DFT results

| Compound | Space group | Theory | Remark | Result |
|---|---|---|---|---|
| BaPbLu4O8 | Amm2 | r²SCAN+rVV10 | - | harmonic average of the effective mass of holes over crystal directions 2.118 m_e |
| monoclinic Ga2Al2P3Sb | C2 | r²SCAN | without LO-TO splitting | ω_max(Γ) 434 1/cm |
| monoclinic Mg2La2Cu2Si3Ge | C2 | HISS | - | DOS within ~0.2 eV of EF 0.262 states/eV per atom |
| tetragonal Cs2AgCl7 | I4/mmm | GGA-PBEsol | - | average volume per atom 29.7 Å³ per atom |